Simulation summary

bare α-Al2O3(0001), top Al atom (originally bonded to 3 O) carrying 3 Cl and 1 TMEDA (the surface has 3 H on its O atoms; TMEDA = tetramethylethylenediamine), 1.37 nm² cell by r²SCAN+rVV10 (remark: a state may be metastable) => outward displacement Δz of the aluminum atom 2.32 angstrom, d_min(Al–surface) 1.77 angstrom, remaining back-bond count of the Al atom to the surface 1